HSE06 predicts that a Zr3TiVN5(010) slab (Imm2, orthorhombic) (film 8.9 angstroms in thickness) (remark: not the ground state) has a work function φ of 2.22 eV.
r2SCAN+SOC gives a MgHf2C(11-20) slab (R-3m, rhombohedral) (film 6.5 angstroms in thickness) a work function φ of 3.33 eV.
PBEsol predicts that a HfMoSi4(110) slab (P4/mmm, tetragonal) (film 6.8 angstroms in thickness) has a work function φ of 4.14 eV.
HSE06 predicts that a Ga2Al3O8(100) slab (C2/m, monoclinic) (film 13.5 angstroms in thickness) has a work function φ of 7.65 eV.
PBEsol predicts that a MgPtCuIn(110) slab (F-43m, cubic) (film 11.2 angstroms in thickness) has a work function φ of 4.23 eV.
HSE06 predicts that the (110) surface of VPtGa (I4mm) (3.9 Å film) has a work function φ of 4.61 eV.
BEEF-vdW gives a CoNiZnGe(110) slab (F-43m, cubic) (film 8.1 angstroms in thickness) a work function φ of 4.95 eV.
BEEF-vdW gives a MgRuO4(001) slab (P2/c, monoclinic) (film 7.6 angstroms in thickness) (remark: doubtful) a work function φ of 6.12 eV.
r²SCAN predicts that a Pd8Al2Sb(100) slab (C2/m, monoclinic) (film 13.2 angstroms in thickness) has a work function φ of 4.50 eV.
N12 predicts that a V2WSi2(100) slab (P4/mbm, tetragonal) (film 12.9 angstroms in thickness) has a work function φ of 4.41 eV.
PBEsol gives a Cu3Au-type Pt3Sn(111) slab (film 9.3 angstroms in thickness) a work function φ of 5.24 eV.
r²SCAN gives a (0001) film of Mn3Fe (about 12 Å thick ({0001} on the underlying hexagonal axes), with Sn for the outermost Fe) a work function φ of 4.35 eV.
WC gives a TaIrZn2(110) slab (F-43m, cubic) (film 8.7 angstroms in thickness) a work function φ of 4.68 eV.
HISS gives a (110)-oriented film of ZrCu2In (thickness ≈ 9 Å, Au substituted for the outermost Cu) (remark: doubtful: this k-mesh is coarse for a metal) a work function φ of 4.99 eV.
PBEsol predicts that a BaZnInGa2(010) slab (Imm2, orthorhombic) (film 11.3 angstroms in thickness) has a work function φ of 3.59 eV.
r²SCAN gives a (11-20)-oriented film of Ta3TiC4 (parent-cubic {110} orientation, thickness of about 8 Å, with replacement of the outermost tantalum by vanadium) a work function φ of 4.16 eV.
PBEsol predicts that a (10-10)-oriented film of Zr8NO2 (around 12 Å in thickness, indices relative to the ordered structure's axes, outermost O exchanged for S) has a work function φ of 3.34 eV.
v2-sregTM predicts that a HfRhPdSn(110) slab (F-43m, cubic) (film 9.2 angstroms in thickness) has a work function φ of 4.26 eV.
r2SCAN+rVV10 gives a Pt6Ni5Si(010) slab (Cmmm, orthorhombic) (film 17.3 angstroms in thickness) a work function φ of 5.26 eV.
r²SCAN gives the (010) surface of ScNiGa2 (Cmcm) (18.9 Å film) a work function φ of 3.37 eV.
PBEsol gives the (110) surface of MgNbOsGa (F-43m) (19.9 Å film) a work function φ of 4.25 eV.
GAM gives the (100) surface of LaPtAuAl2 (P4/nmm) (4.4 Å film) a work function φ of 3.20 eV.
r²SCAN predicts that an AuSn5P4(100) slab (I4/mmm, tetragonal) (film 7.8 angstroms in thickness) has a work function φ of 4.74 eV.
LDA predicts that a neutral As vacancy in a sheet of AsP (32-atom cell) (remark: doubtful: a missing or small moment may come from starting with too little spin, or none) has a work function φ of 5.63 eV.
PBEsol predicts that a Fe2Pd8Al(001) slab (C2/m, monoclinic) (film 17.4 angstroms in thickness) has a work function φ of 4.61 eV.
TASK gives the (110) surface of SrAgO2 (C2/m) (8.6 Å film) a work function φ of 5.39 eV.
r2SCAN+SOC gives the (001) surface of ErTiGe (P4/nmm) (7.6 Å film) a work function φ of 2.77 eV.
PBEsol gives the (100) surface of ZrRu2Si2 (I4/mmm) (8.1 Å film) a work function φ of 4.80 eV.
PBEsol predicts that a Cs2TcBr6(110) slab (Fm-3m, cubic) (film 11.1 angstroms in thickness) has a work function φ of 5.33 eV.
r²SCAN gives the (110) surface of Pt3S4Te2 (C2/m) (11.3 Å film) a work function φ of 5.10 eV.
r²SCAN gives an ordered W0.5Mo0.5(111) slab (Fd-3m, cubic) (film 10.9 angstroms in thickness) a work function φ of 4.15 eV.
PBEsol predicts that the (110) surface of MnNi2Zn (Fm-3m) (4.0 Å film) has a work function φ of 4.50 eV.